Simulation summary

InTh (Cmcm) / r2SCAN / DOS at E$_{F}$ 0.836 per eV per atom
Fe$_{2}$BaKO$_{6}$ (P4/mmm) / r2SCAN / DOS at E$_{F}$ 0.30 per eV per atom
Ru$_{5}$VHoGe$_{2}$ (P4/mmm) / PBE / DOS at E$_{F}$ 0.89 per eV per atom
Li$_{6}$RbSe$_{3}$ (P$\bar{3}$m1) / r2SCAN / DOS at E$_{F}$ 0.081 per eV per atom